Formula, Symmetry, Case, Functional, Result
PtSnTa2Se8, P3m1, "neutral missing selenium atom (site 7 of 8), 36-atom cell", rev-vdW-DF2, density of states within about 0.4 eV of the Fermi level 0.348 states/eV per atom
Y4SiSe3, I4/mmm, "(100) surface, 14.3 Å film", SG4, density of states within about 0.2 eV of the Fermi level 0.393 states/eV per atom
SrZn3Ga9, P-1, "neutral Ga vacancy (6-fold site), 26-atom cell, from the pure elements", r²SCAN, formation energy 0.14 eV
Zr8Zn7Cu, Fd-3m, far pair, r²SCAN+SOC, density of states within about 0.4 eV of the Fermi level 0.633 states/eV per atom